## In$_{2}$Al$_{2}$Si$_{3}$O$_{10}$ (Fdd2)
r2SCAN results
calculated direct gap E$_{g}$^dir: 3.89 eV

## AgPd$_{2}$S$_{3}$ (P$\bar{3}$m1)
r2SCAN results
E$_{form}$: -0.3 eV atom⁻¹

## Sr6PdCd2 (P-62m)
PBEsol results
E$_{form}$: -0.3 eV atom⁻¹

## Li3AlCl6 (R3)
time-dependent LDA results
energy of the dominant peak in the electron energy-loss spectrum from time-dependent DFT: 20.6 eV

## YTe$_{7}$ (Pm$\bar{3}$m)
r²SCAN, from the optical spectrum results
ω$_{p}$,intra: 8.63 eV

## Na2TlTaSe4 (I-42m)
HSE06 results
calculated electronic band gap: 2.5 eV

## YZrCN (R3m)
r2SCAN results
average volume per atom: 14 Å³ per atom

## ScCuCd (P$\bar{6}$2m)
r²SCAN with the coupling to phonons results
linear specific heat coefficient at the r2SCAN level: 7.75 mJ/(mol K²)